Simulation summary

| crystal | symmetry | system | method | remark | A$_{iso}$(⁶⁹Ga) [MHz] | Ga-69 dipolar hyperfine constant A$_{dip}$ (A∥ = A$_{iso}$ + 2A_dip) [MHz] |
|---|---|---|---|---|---|---|
| wurtzite GaN | - | point defect Pt$_{i}$, charge +1, spin 1/2, about C1 symmetry, nucleus: Ga with 4 N at 1.89 to 2.10 Å and 1 Pt at 2.45 Å, 2.45 Å from the atom with the most spin | HSE06 | the isotropic part lacks core polarization | -99.4 | 3.16 |
| zincblende GaAs | - | point defect Ta$_{Ga}$, charge 0, spin 1, about Td symmetry, nucleus: Ga with 4 As at 2.45 to 2.46 Å, 4.04 Å from the atom with the most spin, mean of 12 alike | DD-PBE0 on HSE06 geometries | the isotropic part lacks core polarization | 85.7 | 2.28 |
| beta-Ga2O3 | C2/m | Se on O's site, charge +1, spin 1/2, on the O site with 3 Ga at a mean 1.91 Å, about C1 symmetry, nucleus: Ga with 5 O at 1.92 to 2.14 Å and 1 Se at 2.40 Å, 2.4 Å from the atom with the most spin | PBEsol on HSE06 geometries | this charge is never the stable one; the isotropic part lacks core polarization | -27.1 | 0.57 |